According to LAK on r²SCAN geometries, an O atom (bonded to 1 In, 1 Ga and 1 Zn; 2.66 Å from the defect) at an O vacancy holding one H (charge -1; as H on metal; the missing O was bonded to 2 Ga and 1 Zn; nearest metals Zn at 1.4 Å, Ga at 1.4 Å, Ga at 2.0 Å, Zn at 3.4 Å and Zn at 3.7 Å) in a-InGaZnO4 model prepared by cooling at 3 K/ps (remark: such values missed their lab check; a learned potential made the glass; it may ionize in a larger cell; metals trap two of the electrons, and in HSE06 such forms are almost never as stable as charge +1) has an electric quadrupole coupling constant C_Q of the O-17 nucleus of 5.07 MHz.